Formula; Space group; System; Method; Remark; Result
gaseous HfMe2; -; name: dimethylhafnium; CCSD(T)//ωB97X-D3(BJ); "not checked against measurements; spin-contaminated"; vertical photodetachment energy of the anion 0.50 eV
surface dissociation step SiHCl₂* + * → SiCl₂* + H* on Ni/Si-terminated NiSi(111); -; -; optB88-vdW//rev-vdW-DF2; not checked against measurements; energy of reaction with all species adsorbed separately -0.50 eV
InAs (F-43m) at a substitutional Ge doping level of 2.8×10²⁰ cm⁻³ (As-site dopant fraction x = 1.56%); -; ordered doping with neutral centers, lattice parameters constrained to undoped r2SCAN+rVV10 values, excluding spin-orbit coupling; LAK on r²SCAN geometries; the same calculation in HSE06 missed its lab check; "theoretical band gap change of the undoped host at the same hole concentration in a jellium background 0.002 eV; absorption-edge blueshift for the pristine host with as many holes and a uniform compensating background 0.242 eV; m*h,opt of the undoped host at matched carrier density with jellium compensation 0.483 mₑ; unscreened plasma frequency ħω_p (undoped host, same hole density, compensating jellium) 0.890 eV"
AlMe3 adsorbed on Si0.5Ge0.5(100)-(2×1), with one Cl on each dimer atom; -; non-dissociative adsorption, θ = 0.82 nm⁻²; rev-vdW-DF2//r²SCAN+rVV10; "not checked against measurements; one random arrangement of the alloy; counts from the monomer, though the vapour can be largely dimers; at best metastable, as a reacted form is lower in r2SCAN+rVV10"; adsorbate binding energy Eb (more negative = stronger binding) -0.37 eV
OH-terminated amorphous Al₂O₃ (7.2 OH nm⁻²); -; reaction O-H* + ZnEt2 → O-ZnEt* + C2H6 (ZnEt2 = diethylzinc), surface cell area 1.11 nm²; optB88-vdW//r²SCAN+rVV10; "not checked against measurements; one patch of a glass that a learned potential made; the slab has a lower form"; "energy of the adsorbed products relative to the separated reactants -2.27 eV; ΔEr for non-interacting reactants going to non-interacting products -1.94 eV; gaseous product desorption energy 0.34 eV"
TaN; P-6m2; free-standing 1.76 nm thick (11-20) film, 12 atomic layers; r2SCAN; "this method missed its lab check on elements' work functions; magnetic here, unlike the bulk, perhaps spuriously"; workfunction ϕ 4.27 eV
Si₂CN₄; #41; F interstitial defect; r²SCAN with HSE06 band edges; "a lower state may be missing; the guest may have taken a host atom's site"; maximum stable charge state 0.00 e
O vacancy in the vicinity of the a-InGa₃Zn₂O₈/a-Al₂O₃ interface; -; depth in a-Al₂O₃ = 5.2 Å, relative to interface 1; HISS; "one site in one model; one charge is only metastable; a lower structure may be missing; the same calculation in HSE06 missed its lab check"; "ε(+2/+1) − E_VBM, a-InGa₃Zn₂O₈ 4.31 eV; ε(+2/0) − E_VBM, a-InGa₃Zn₂O₈ 4.32 eV"
vitreous ZrO₂; -; one Ar atom, at one supercell's bottleneck, ringed by 5 Zr and 5 O atoms and centred 1.75 Å from the nearest atom of the empty host, with a closest Ar–O contact of 2.45 Å; r²SCAN+rVV10; "not checked against measurements; a learned potential made the glass; bonds of the glass change; a lower path may be missing"; "energy barrier for permeation from the gas phase to the highest saddle point on the most favourable path through the glass 5.27 eV; overall diffusion barrier along the optimal minimum-energy path (MEP) through the glass, referenced to the lowest-energy site 3.96 eV; ZPE correction to the permeation barrier 0.04 eV"
gaseous Zn(OEt); -; name: ethoxozinc; ωB97M-V//ωB97X-D3(BJ); "not checked against measurements; the ion is at best metastable"; IE_ad 8.15 eV
gas-phase dissociation PHMe → PH + CH3; -; -; PBE0-D3(BJ)//ωB97X-D3(BJ); not checked against measurements; bond dissociation energy at 0 K 2.87 eV
BN; #216; As on the B site, defect conc. 1E20/cm³, charge 0; HSE06 (partly with r²SCAN force constants) + T-matrix and Boltzmann transport; "the same calculation in r2SCAN missed its lab check; from a small supercell, whose images affect the defect strongly"; "mean inverse phonon lifetime at 3 THz from the defect mass difference alone 0.71 ns⁻¹; mean inverse phonon lifetime at 4 THz from the defect mass difference alone 2.9 ns⁻¹; mean inverse phonon lifetime at 6 THz from the defect mass difference alone 36 ns⁻¹; mean inverse phonon lifetime at 8 THz from the defect mass difference alone 460 ns⁻¹; mean inverse phonon lifetime at 12 THz from the defect mass difference alone 110 ns⁻¹; mean inverse phonon lifetime at 16 THz from the defect mass difference alone 65 ns⁻¹"
OH-terminated amorphous Ta₂O₅ (4.7 OH nm⁻²); -; reaction O-H* + MoOCl4 → O-MoCl4(OH)*, surface cell area 1.27 nm²; r²SCAN+rVV10; "this method missed its lab check on barriers; includes a surface proton's move; one patch of a glass that a learned potential made; the slab has a lower form"; activation barrier from the adsorbed state 0.73 eV
single gas-phase pair of neutral Ne and I atoms; -; lowest electronic state identified; scalar-relativistic r²SCAN; -; HOMO energy at 3 Å -6.95 eV
splitting of chemisorbed HCO into adsorbed CO and a hydrogen adatom on Si-terminated NbSi₂(101̄2); -; -; harmonic transition-state theory on optB88-vdW//rev-vdW-DF2; "the same calculation in rev-vdW-DF2 missed its lab check on barriers; the surface itself rearranges"; "log10(kf/s⁻¹) at 200 °C 2.9; log10(kf/s⁻¹) at 300 °C 4.8; log10(kf/s⁻¹) at 400 °C 6.1; log10 of the site-normalized backward rate constant in s⁻¹ at unit coverages, 300 °C 0.8"
a-GaZnO (Ga:Zn = 5:1); -; "O atom (bonded to 3 Ga; 2.76 Å from the defect) at an O vacancy (charge 0; the missing O was bonded to 3 Ga; nearest metals Ga at 1.5 Å, Ga at 1.6 Å, Ga at 2.2 Å, Ga at 3.4 Å and Ga at 3.7 Å)"; HSE06 on r²SCAN geometries; "such values missed their lab check; a learned potential made the glass"; electric quadrupole coupling constant C_Q of the O-17 nucleus 5.99 MHz
gas-phase reaction Hhfac → hfac + H; -; Hhfac: hexafluoroacetylacetone (enol), hfac: hexafluoroacetylacetonate; ωB97M-V//PBE0-D3(BJ) in PySCF; not checked against measurements; heat of reaction, ΔH, at 298 K 415.1 kJ mol⁻¹
α-Si₃N₄; #159; P on the Si site, Wyckoff 6c, CN = 4 (N), d_avg = 1.73 Å; r²SCAN with HSE06 band edges; "a further charge may be stable; this method missed its lab check"; "maximum stable charge state 1 e; lower end of the stable charge-state range -1 e"
clean (110)-oriented RuAl surface; -; "C atom (in CH3; bonded to 3 H, and to Al and 2 Ru of the surface) of reacted GaMe3 (split into CH3Ga (on Ru), CH3 (on Ru) and CH3 (on Al and Ru)), surface coverage 1.00 nm⁻²"; RPBE ΔSCF on r²SCAN+rVV10 geometries; "its lab check passed, but had no case like this; other products may be lower"; C 1s BE (vs. EF, one-point calibration to experiment) 284.22 eV
gaseous In(iPr-fmd)2; -; name: bis(N,N'-diisopropylformamidinato)indium; binary-encounter-Bethe (BEB) theory on Hartree-Fock orbitals with an ωB97M-V threshold; not checked against measurements; "total electron-impact ionization cross section Q_ion(50 eV) 43.9 Å²; total electron-impact ionization cross section Q_ion(70 eV) 47.1 Å²; total electron-impact ionization cross section Q_ion(100 eV) 46.2 Å²; total electron-impact ionization cross section Q_ion(200 eV) 37.2 Å²; total electron-impact ionization cross section Q_ion(500 eV) 22.1 Å²; total electron-impact ionization cross section Q_ion(1000 eV) 13.4 Å²"
As DB [one Al, one Ga, one In back-bonded] near the Al₂O₃/As-terminated In₀.₅Ga₀.₅As(001) interface; -; 1.0 Å into the In0.5Ga0.5As from interface 2, the lower As-terminated (001) face of In0.5Ga0.5As against Al2O3, total charge 0, reaction: As-H + HF → As-F + H2; r2SCAN; "one path at one site in one model; an end point may not be fully relaxed; the path dips below its start; not checked against measurements"; reactant-state energy measured from the neutral passivated site and a gas-phase HF molecule at infinite separation -0.12 eV
clean copper (111) surface; -; "HfCl4 adsorbed on a full inhibitor layer of acetylacetone (enol) (bound by Hacac → C5H7O2* + ½ H2; 2.7 per nm²), 1.48 nm² surface unit cell, gas-phase pressure of 10 Pa"; transition-state theory on r²SCAN+rVV10; "not checked against measurements; the inhibitors move aside, over an unknown barrier; with estimated vibrations"; log10 of the equilibrium site occupancy (fraction of sites) by the intact molecule at 250 °C, neglecting reactions 0.0
perovskite SrTiO3 with 1 Ba for Sr in 4 formula units; -; (001) film at +2% biaxial strain, space group Pm, pseudocubic axes a ≤ b; PBEsol; "not checked against measurements; functionals give different space groups; for one orientation of the dopants"; "lattice parameter a 3.996 angstrom; lattice parameter b 3.996 angstrom; lattice parameter c 3.858 angstrom; Vf.u. 61.60 Å^3; avg. ∠M–X–M (X = anion linking MX₆ octahedra) 171.1 °"
gas-phase reaction ReF6 + NH3 → ReF5(NH2) + HF; -; -; r²SCAN-D4//PBE0-D3(BJ); "not checked against measurements; spin-orbit coupling is treated only roughly"; ΔrH(298 K) -7.8 kJ mol⁻¹